Simulation summary

RbCs3Br4 (Im-3m, cubic) / DFT (LDA) / theoretical lowest direct bandgap: 3.976 eV
AlMn4Hf3 (R-3m, rhombohedral) / DFT-r2SCAN / density: 10.22 g/cc / mean nearest-neighbour (NN) spacing: 2.712 Å / lattice parameter along the a axis: 4.430 Å / unit cell dimension c: 22.45 Å / average distance from the Mn site to the atoms in its nearest-neighbour shell: 2.865 Å
CoNiP (P4/nmm) / DFT-r2SCAN (remark: without LO-TO splitting) / maximum zone-center phonon frequency (no LO-TO splitting): 508 cm-1
Zn4HgCdTe6 (P3m1, trigonal) / DFT-r2SCAN / harmonic average of the effective mass of holes over crystal directions: 0.264 m_0
MgMn2PbO6 (R3) / DFT-r2SCAN / density: 6.825 g/cc / mean nearest-neighbour (NN) spacing: 1.972 Å / lattice parameter along the a axis: 5.263 Å / unit cell dimension c: 13.31 Å / mean bond length between the Pb site and its 6 nearest neighbours: 2.430 Å
Mo7Mn (P4/mmm, tetragonal) / DFT-r2SCAN / DOS near EF (about ±0.2 eV): 0.606 states/eV per atom / spin polarization near the Fermi level: 14.96 % / maximum atom-resolved spin moment: 3.256 μB
U2Ru3Al (P63/mmc) / DFT-r2SCAN / DOS near EF (about ±0.4 eV): 1.494 states/eV per atom
Pt4MnY2As3 (P-4m2, tetragonal), on the lattice of Y2MnNi4As3 / DFT-PBEsol / net spin moment: 0.3 μB/atom
MoTaAsSb (Imm2, orthorhombic) / PET-OMAD-S (machine-learned potential) / lowest optical-branch frequency at the BZ center (negative for an imaginary mode): 114.7 cm-1
Au2Ni5Sb (I4/mmm, tetragonal), on the lattice of Ni5Mn2Sb / OFR2 / DOS near EF (about ±0.2 eV): 0.749 states/eV per atom
VNbBr6 (P-31m, trigonal), on the lattice of NbVI6 / HSE06+D3(BJ) / maximum atom-resolved spin moment: 2.596 μB
Cu3Au-type Ni3Pt, +3% uniaxial strain along [110], other dimensions held / PBEsol+DMFT / largest screened d-shell local moment in the paramagnetic phase: 0.344 μB / maximum equal-time d-shell moment: 1.058 μB / m*/m_band: 2.048
rock-salt indium phosphide (Fm-3m, cubic), +0.8% uniaxial strain along [110] / DFT-HSE06 / DOS near EF (about ±0.2 eV): 0.419 states/eV per atom / average Fermi velocity: 8.177 10⁵ m/s / E_strained − E_unstrained: 0.253 meV/atom / stress along the uniaxial loading direction (positive for tension): 0.699 GPa
InAu2Fe (Pmmm, orthorhombic), +3% uniaxial strain along [100] / PBEsol+DMFT / largest screened d-shell local moment in the paramagnetic phase: 2.463 μB / maximum equal-time d-shell moment: 2.656 μB
Pt4Cr3 (I4/mmm, tetragonal) / DFT-PBEsol / ΔEf: -0.1 eV per atom
Ta6Nb2HfC6 (Immm, orthorhombic) / PET-MAD-S 1.6 (machine-learned potential) / average volume per atom: 13 Å^3/atom
NiO2 (I41/amd) / DFT-HSE06 / DOS near EF (about ±0.2 eV): 0.102 states/eV per atom
ZnAu6Sc (P4/mmm, tetragonal) / SevenNet-l3i5 (machine-learned potential) / elastic tensor component C11: 135.7 GPa / elastic tensor component C12: 119.4 GPa / elastic tensor component C13: 117.5 GPa / elastic tensor component C33: 146.3 GPa / elastic tensor component C44: 4.03 GPa
Pr2HfN2S2 (I4/mmm) / DFT-PBEsol / net spin moment: 0.6 μB/atom
Sb2Ga2SSe5 (Cm, monoclinic) / rev-vdW-DF2 / density: 5.476 g/cc / mean nearest-neighbour (NN) spacing: 2.622 Å / lattice parameter along the a axis: 19.72 Å / unit-cell edge length b: 3.783 Å / unit cell dimension c: 6.898 Å / lattice parameter β (conventional cell): 107.4 °
HfZrMo4O16 (C2), +1% biaxial strain in the (001) plane, other dimensions held / PET-OMAD-S (machine-learned potential) / E_strained − E_unstrained: 1.972 meV/atom / average in-plane normal stress (+ tensile, − compressive): 2.376 GPa
PbZr5Se8 (C2/m, monoclinic) / DFT-HSE06 (remark: doubtful: it includes the strain energy of another functional's geometry) / ΔEf: -1.2 eV per atom
PbSbSe2I (C2/m, monoclinic), at 6 GPa / DFT-HSE06 / theoretical energy gap: 1.2 eV
LaMg4Sr3 (P4/mmm, tetragonal) / DFT-PBEsol / average volume per atom: 34 Å^3/atom